Simulation summary

One impact of a neutral 25 eV Ar atom on bare a-Al2O3 surface (perpendicular impact on a slab at 0 K, lateral offsets of 0.79 Å from O lying 0.6 Å below the uppermost host atom and 0.88 Å from Al lying 1.2 Å below it, depth negative above that atom) was studied in r²SCAN molecular dynamics (remark: one trajectory, not a mean; a learned potential made the glass), where its projectile depth at 56.5 fs equals -0.09 Å, its projectile depth at 78 fs equals -0.39 Å, its projectile depth at 99.2 fs equals -0.74 Å, its projectile depth at 122.4 fs equals -1.14 Å, its projectile depth at 143.9 fs equals -1.52 Å and its projectile depth at 167 fs equals -1.93 Å. the reaction Ir(EtCp)(cod)* → Ir(cyclo[C(CHCH3)CHCHCHCH])(cod)* + H* on Ir(211) precovered with 7.7 NH per nm² (1.82 nm² cell, cod: 1,5-cyclooctadiene) was studied in harmonic transition-state theory on rev-vdW-DF2 (remark: this method missed its lab check on clean surfaces' barriers; may be too fast, as any rise to the separated fragments isn't counted), where its log10(reaction probability per collision from the gas) at 300 °C, site blocking by the layer ignored equals -7.7.